Calculated properties

When the (101) surface of ZrS in I41md (ending in half a plane of S over Zr, from the bulk band edges) is calculated with r²SCAN, the electron affinity is 3.6 eV. We ran r²SCAN on the (11-20) surface of YCoC6N6 in P6_3/mmc (terminated by 2 C, with 2 N and YCoC2N2 beneath, from the bulk band edges) and found that its electron affinity is 1.9 eV. When the (110) surface of high-temperature WLa2O6 (O-terminated, with 2 O, a half layer of W, La2O, 2 O, O and LaO2 beneath, from the bulk band edges) is calculated with HSE06, the electron affinity is 3.0 eV. When the (110) surface of Ni4Ti3Sb4 in I-42m (Ni-terminated, with Ti2Sb2 beneath, from the bulk band edges) is calculated with HSE06, the electron affinity is 3.8 eV. We ran HSE06 on the (001) surface of V3NbO10 in P-4m2 (terminated by 2 O, with 3 O beneath, from the bulk band edges) and found that its electron affinity is 5.8 eV. When the (0001) surface of ZnKSb in P6_3/mmc (terminated by a half layer of K, with ZnSb beneath, from the bulk band edges) is calculated with r2SCAN+rVV10 (remark: The ionisation energy lies outside the usual range, so it may be wrong), the electron affinity is 0.4 eV. We ran r2SCAN+rVV10 on the (001) surface of β-FeSe in P4/nmm (ending in Se over 2 Fe, from the bulk band edges) and found that its electron affinity is 4.3 eV. We ran r2SCAN+rVV10 on the (11-1) surface of AlAgTeSe in Cc (Te-terminated, with Al beneath, from the bulk band edges) and found that its electron affinity is 4.0 eV. We ran r²SCAN on the (101) surface of LaAgOS in P4/nmm (ending in La over AgO, from the bulk band edges) and found that its electron affinity is 1.9 eV. When the (001) surface of HfY2O5 in Cmcm (Y-terminated, with O beneath, from the bulk band edges) is calculated with r²SCAN, the electron affinity is -0.2 eV. When the (10-2) surface of LaSc3B4O12 in C2/c (terminated by a half layer of B4O12, with LaSc3 beneath, from the bulk band edges) is calculated with r²SCAN, the electron affinity is 2.6 eV. When the (100) surface of Ge5Si11 in Cm (ending in Ge2Si2 over GeSi3 and GeSi3, from the bulk band edges) is calculated with r²SCAN, the electron affinity is 4.2 eV.